DFT results

- Nb2AlC MAX phase (P63/mmc, hexagonal): rev-vdW-DF2 density of states within about 0.4 eV of the Fermi energy 0.366 states/eV per atom
- C40 NbSi2, (0001) surface plane, 4.4-Å-thick slab: LDA density of states within about 0.2 eV of the Fermi energy 0.619 states/eV per atom
- Ga3AsSb2 (Imm2, orthorhombic), (100) surface plane, 8.6-Å-thick slab: PET-OMAD-S (machine-learned potential) E_surf 0.53 J m-2
- SnPtS2Se2 (Pm, monoclinic), two-dimensional (2D) nanosheet, 1 ML: GGA-PBEsol (remark: doubtful) ionization potential (IP) 5.79 eV
- Y3TlZnP4 (P-43m, cubic), neutral vacancy on the yttrium sublattice, 36-atom supercell: GGA-PBE maximum spin magnetic moment on a single atom 0.039 Bohr magnetons
- ScInAl2O6 (P-3m1, trigonal): GGA-PBEsol theoretical band gap 2.90 eV
- TaN, (10-10)-oriented slab, roughly 8 Å in thickness, outermost Ta sites occupied by Hf: HSE theoretical band gap 0.00 eV
- Ti2CN (R-3m, rhombohedral), (11-20) surface plane, 4.5-Å-thick slab: r2SCAN+D3(BJ)-ATM E_vac − EF 3.84 eV
- SnSi2S6 (C2, monoclinic): PBE+D3 (remark: doubtful) reciprocal of the direction-averaged inverse hole effective mass 1.731 mₑ
- TaPtSe4 (P-3m1): optB88-vdW density of states within about 0.4 eV of the Fermi energy 0.335 states/eV per atom
- NbWMo2Se8 (Pmm2, orthorhombic), antimony replacing selenium (site 1 of 4), sublattice concentration 1/16: GFN1-xTB (tight binding) density of states within about 0.4 eV of the Fermi energy 0.382 states/eV per atom
- GeBi2Sb2Te7 (P3m1, trigonal), tin replacing antimony (site 2 of 2), sublattice concentration 1/6: rSCAN theoretical max. energy gap near EF 0.311 eV, theoretical energy of the lowest unoccupied state relative to the highest occupied state 0.000 eV
- TaWSSe3 (P3m1, trigonal), chlorine replacing sulfur, sublattice concentration 1/4: LDA density of states within about 0.4 eV of the Fermi energy 0.275 states/eV per atom
- LiSbO2 (P4mm, tetragonal), two-dimensional (2D) nanosheet, 2-layer-thick film: PBE0@PBE theoretical direct band gap 3.939 eV
- NbMo3S8 (Pmm2), neutral S vacancy (site 4 of 4), 24-atom cell: r2SCAN+D3(BJ) density of states within about 0.4 eV of the Fermi energy 0.307 states/eV per atom
- BP, two-dimensional (2D) nanosheet: PBEsol+D3(BJ) EA 4.30 eV
- SiGeN2O (Cc, monoclinic): MACE-MPA-0 (machine-learned potential) formation enthalpy -1.19 eV/atom
- PdNi3 (Pmmn, orthorhombic), (100) surface plane, 6.2-Å-thick slab: GGA-PBEsol mean NN distance 2.482 Å, film thickness measured between the outermost atomic centers 4.244 Å, shortest interatomic distance 2.465 Å
- CrMn2Se3 (Immm, orthorhombic): GGA-PBEsol formation enthalpy -0.26 eV/atom
- AgTaO3 (R-3c, rhombohedral): r2SCANh theoretical max. energy gap near EF 2.932 eV, theoretical energy of the lowest unoccupied state relative to the highest occupied state 2.932 eV
- AuZn (P63/mmc, hexagonal), (10-10) surface plane, 10.5-Å-thick slab: GGA-PBE E_surf 0.50 J m-2
- Cu, neutral interstitial carbon, 27-atom supercell: PBE+U density of states within about 0.4 eV of the Fermi energy 0.266 states/eV per atom
- HfGe2N4 (R3m, rhombohedral): GGA-PBEsol a 6.020 Å, unit-cell edge length c 15.04 Å
- Au5CuSn6 (P-3m1, trigonal), (10-10) surface plane, 3.7-Å-thick slab: PBE+D3(BJ) theoretical band gap 0.00 eV
- WC-type TaC, (11-20) surface plane, 6.0-Å-thick slab: GGA-PBE (remark: doubtful: it includes the strain energy of another functional's geometry) E_surf 2.61 J m-2; vs measured: TaC (phase not stated): mean surface energy = 1.29 J/m² (1373 K)
- CuSe (P4/nmm), sheet, 1 layer: PBE+D3(BJ) mean NN distance 2.436 Å, geometric thickness (center to center of the outermost atoms) 3.274 Å, a 3.608 Å
- Al4GeO8 (C2/m), (001) surface, 22.7 Å film: HSE06@PBE EA 3.90 eV
- HfZr4Ti2N7 (Cm): rSCAN (remark: doubtful: it includes the strain energy of another functional's geometry) formation enthalpy -1.97 eV/atom
- MgBe3O4 (P3m1, trigonal), (11-20) surface plane, 7.2-Å-thick slab: LDA (remark: doubtful: it includes the strain energy of another functional's geometry) E_surf 0.93 J m-2
- ordered In0.25Ga0.75P (R3m, rhombohedral), neutral vacancy on the indium sublattice, 32-atom supercell: GGA-PBEsol theoretical max. energy gap near EF 0.861 eV, theoretical energy of the lowest unoccupied state relative to the highest occupied state 0.000 eV
- ordered Sn0.5Ge0.5Bi2Te4 (Cm, monoclinic): HSE06@PBE (remark: doubtful: the step to a band edge, which was taken from another method's bands, may not hold here) theoretical band gap 0.19 eV
- rock-salt LiCl (Fm-3m), (110) surface, 14.6 Å film: SevenNet-0+D3(BJ) (machine-learned potential) E_surf 0.55 J m-2